With LAK, we obtain for MoMnAl [I4mm, No. 107] a density of states N(E) averaged over approximately EF ± 0.2 eV of 0.486 states/eV per atom and a mean Fermi velocity ⟨vF⟩ of 3.500 10⁵ m/s.
Calculations on sodium ozonide [P2₁, No. 4] (at a pressure of 10 GPa) with r²SCAN (remark: doubtful: the cells may differ in a second way, such as a distortion that only some of them made, so their differences needn't come from the stated change) yield a density of states N(E) averaged over approximately EF ± 0.2 eV of 0.534 states/eV per atom.
Calculations on NiAu₄Ag [P4/mmm, No. 123] (under +3% shear between [100] and [001]) with HSE yield a density of states N(E) averaged over approximately EF ± 0.2 eV of 0.314 states/eV per atom, a ΔE vs. the undeformed cell of 1.353 meV/atom and a τ of 1.202 GPa.
Calculations on FeSi [Pm-3m] (+2% biaxial strain in the (111) plane, other dimensions held) with GGA-PBEsol yield a density of states N(E) averaged over approximately EF ± 0.2 eV of 0.355 states/eV per atom, a ΔE vs. the undeformed cell of 13.99 meV/atom and a half-trace of the in-plane stress tensor (compression negative) of 10.32 GPa.
Calculations on Zr5Co4Cu [P4/mmm] with GGA-PBEsol yield a density of states N(E) averaged over approximately EF ± 0.2 eV of 1.107 states/eV per atom, a Voigt–Reuss–Hill shear modulus of 37.99 GPa, a polycrystalline Young's modulus (Hill) of 105.5 GPa, a C11 of 211.1 GPa, a C12 of 142.8 GPa and a C13 of 124.0 GPa.
With r²SCAN, we obtain for LiMgPdSn-type CrFeCoGe a density of states N(E) averaged over approximately EF ± 0.2 eV of 0.534 states/eV per atom, a mean Fermi velocity ⟨vF⟩ of 2.056 10⁵ m/s, a spin polarization around the Fermi energy of 94.36 % and a largest local magnetic moment (spin contribution) of 2.069 Bohr magnetons.
With HISS, we obtain for C15 NbCr2 [Fd-3m] (+1% biaxial strain in the (001) plane) a density of states N(E) averaged over approximately EF ± 0.2 eV of 0.486 states/eV per atom, a ΔE vs. the undeformed cell of -4.552 meV/atom and a half-trace of the in-plane stress tensor (compression negative) of -7.729 GPa.
With r²SCAN, we obtain for LuFe₂Si₂ [I4/mmm, No. 139] a density of states N(E) averaged over approximately EF ± 0.2 eV of 0.848 states/eV per atom.
With DFT-LDA, we obtain for MgPt₅ [Cmmm, No. 65] (+0.75% uniaxial strain parallel to [100]) a density of states N(E) averaged over approximately EF ± 0.2 eV of 0.811 states/eV per atom.
Calculations on Cd₅Ag [P6̄m2, No. 187] with vdW-DF (remark: doubtful) yield a density of states N(E) averaged over approximately EF ± 0.2 eV of 0.307 states/eV per atom.
Calculations on Ru₃Ni₂ [Cmmm, No. 65] with GGA-PBEsol yield a density of states N(E) averaged over approximately EF ± 0.2 eV of 1.296 states/eV per atom, a Voigt–Reuss–Hill shear modulus of 132.9 GPa, a polycrystalline Young's modulus (Hill) of 346.2 GPa, a ν_VRH of 0.303, a longitudinal sound speed in the polycrystalline material of 6.418 km s⁻¹ and a transverse sound velocity vt of the polycrystalline aggregate of 3.414 km s⁻¹.
With rVV10, we obtain for GaSnSbTe4 [R3m] a density of states N(E) averaged over approximately EF ± 0.2 eV of 0.444 states/eV per atom.
Calculations on BaLaCd₂Zn₂ [P3̄m1, No. 164] with mBEEF yield a density of states N(E) averaged over approximately EF ± 0.2 eV of 0.882 states/eV per atom.
With OFR2, we obtain for rock-salt ZrN [Fm-3m] (-0.8% biaxial strain in the (110) plane) a density of states N(E) averaged over approximately EF ± 0.2 eV of 0.328 states/eV per atom, a mean Fermi velocity ⟨vF⟩ of 10.20 10⁵ m/s, a ΔE vs. the undeformed cell of 2.343 meV/atom and a half-trace of the in-plane stress tensor (compression negative) of -3.961 GPa.
Calculations on MgTi₂Ir [Fm3̄m, No. 225] (at the lattice parameters of MgSc₂Ir) with r2SCAN+SOC yield a density of states N(E) averaged over approximately EF ± 0.2 eV of 1.196 states/eV per atom and a mean Fermi velocity ⟨vF⟩ of 1.799 10⁵ m/s.
Calculations on CrAl2 [P6/mmm] with HISS yield a density of states N(E) averaged over approximately EF ± 0.2 eV of 0.344 states/eV per atom and a mean Fermi velocity ⟨vF⟩ of 3.362 10⁵ m/s.
With r²SCAN, we obtain for dihafnium sulfide [P6₃/mmc, No. 194] (under biaxial strain of +1.2% in the (101̄0) plane) (remark: doubtful) a density of states N(E) averaged over approximately EF ± 0.2 eV of 0.458 states/eV per atom.
Calculations on AuRh [P6̄m2, No. 187] with r²SCAN yield a density of states N(E) averaged over approximately EF ± 0.2 eV of 1.154 states/eV per atom, a mean Fermi velocity ⟨vF⟩ of 3.535 10⁵ m/s, a spin polarization around the Fermi energy of -56.27 %, a largest local magnetic moment (spin contribution) of 0.982 Bohr magnetons, a ħω_p (directional average) of 6.273 eV and an in-plane Drude plasma frequency of 6.420 eV.
With PBEsol+SOC, we obtain for HfAuCuZn [F4̄3m, No. 216] a density of states N(E) averaged over approximately EF ± 0.2 eV of 0.371 states/eV per atom.
Calculations on In₃NSb₂ [I4̄m2, No. 119] with r²SCAN yield a density of states N(E) averaged over approximately EF ± 0.2 eV of 0.205 states/eV per atom.
With HISS, we obtain for Sr2Ru2NiIrAs4 [C222] a density of states N(E) averaged over approximately EF ± 0.2 eV of 0.292 states/eV per atom.
Calculations on Y₃Si₂ [R3̄m, No. 166] with r2SCAN+rVV10 yield a density of states N(E) averaged over approximately EF ± 0.2 eV of 1.036 states/eV per atom.
With MN15-L, we obtain for Hf₂Ge [I4/mcm, No. 140] (under biaxial strain of -3% in the (001) plane) a density of states N(E) averaged over approximately EF ± 0.2 eV of 0.444 states/eV per atom.
With SOGGA, we obtain for YTi₂InC [P4/mmm, No. 123] a density of states N(E) averaged over approximately EF ± 0.2 eV of 0.796 states/eV per atom, a Voigt–Reuss–Hill shear modulus of 88.37 GPa, a polycrystalline Young's modulus (Hill) of 214.9 GPa, a C11 of 269.5 GPa, a C12 of 85.84 GPa and a C13 of 39.52 GPa.
Calculations on TaTi₃CN₃ [P4mm, No. 99] with r²SCAN yield a density of states N(E) averaged over approximately EF ± 0.2 eV of 0.391 states/eV per atom.
With r2SCAN+rVV10, we obtain for TiCoGe [P6̄2m, No. 189] (-3.6% uniaxial strain parallel to [112̄0]) a density of states N(E) averaged over approximately EF ± 0.2 eV of 0.613 states/eV per atom, a spin polarization around the Fermi energy of 18.79 %, a largest local magnetic moment (spin contribution) of 0.616 Bohr magnetons, a ΔE vs. the undeformed cell of 11.86 meV/atom and a uniaxial tensile stress (negative in compression) of -7.852 GPa.
With GGA-PBEsol, we obtain for Ta₄NiPd₅ [Cmmm, No. 65] a density of states N(E) averaged over approximately EF ± 0.2 eV of 0.682 states/eV per atom, a Voigt–Reuss–Hill shear modulus of 78.74 GPa, a polycrystalline Young's modulus (Hill) of 210.7 GPa, a ν_VRH of 0.338, a longitudinal sound speed in the polycrystalline material of 4.729 km s⁻¹ and a transverse sound velocity vt of the polycrystalline aggregate of 2.341 km s⁻¹.
Calculations on Ti₃Mn₂Fe [P4/mmm, No. 123] (under biaxial strain of +1.5% in the (001) plane) with r²SCAN (remark: doubtful) yield a density of states N(E) averaged over approximately EF ± 0.2 eV of 0.832 states/eV per atom, a spin polarization around the Fermi energy of -48.91 %, a largest local magnetic moment (spin contribution) of 2.245 Bohr magnetons, a ΔE vs. the undeformed cell of 4.114 meV/atom and a half-trace of the in-plane stress tensor (compression negative) of 2.697 GPa.
Calculations on moncheite (platinum ditelluride) (under biaxial strain of -1.6% in the (0001) plane) with v2-sregTM yield a density of states N(E) averaged over approximately EF ± 0.2 eV of 0.378 states/eV per atom and a mean Fermi velocity ⟨vF⟩ of 4.829 10⁵ m/s.
Calculations on ErMnIr₄ [F4̄3m, No. 216] (at the lattice parameters of ErMnCo₄) with GGA-PBEsol yield a density of states N(E) averaged over approximately EF ± 0.2 eV of 1.652 states/eV per atom, a spin polarization around the Fermi energy of -44.78 % and a largest local magnetic moment (spin contribution) of 3.564 Bohr magnetons.
Calculations on 1T-palladium diselenide [P3̄m1, No. 164] (at a pressure of 2 GPa) with rVV10 yield a density of states N(E) averaged over approximately EF ± 0.2 eV of 0.435 states/eV per atom and a mean Fermi velocity ⟨vF⟩ of 5.518 10⁵ m/s.
With WC, we obtain for Co₂AlGe₂ [P3̄m1, No. 164] (under biaxial strain of -1% in the (0001) plane) a density of states N(E) averaged over approximately EF ± 0.2 eV of 0.363 states/eV per atom.